{"compound": "baddeleyite-type hafnium(IV) oxide", "system": "W–Sr complex (WHf–SrHf), charge +1, spin 1/2, about C1 symmetry, nucleus: Hf with 7 O at 2.02 to 2.24 Å, 3.08 Å from the atom with the most spin", "method": "PBEsol on HSE06 geometries", "remark": "this charge is never the stable one", "net unpaired spin inside the atomic Voronoi polyhedron [electrons]": -0.004}
{"compound": "SiO2(101) (α-cristobalite, OSiMe3: 2.4 nm⁻², OH: 2.4 nm⁻²)", "system": "N atom (in a molecule with no bond to the surface; bonded to 2 C and W; one of 2 alike) of intact adsorbed W(NtBu)2(NMe2)2, coverage 0.61 per nm²", "method": "r²SCAN on r²SCAN+rVV10 geometries", "remark": "one of several forms of this termination", "Bader atomic charge q(N) in the electronic ground state [e]": -1.26, "N Bader charge (core-hole state, incl. hole charge) [e]": -1.19, "number of electrons gained by the adsorbate on core-hole formation from Bader analysis, which overestimates the charge transfer": 0.05, "spread of the N 1s initial-state shifts across like atoms (highest minus lowest) [eV]": 0.11}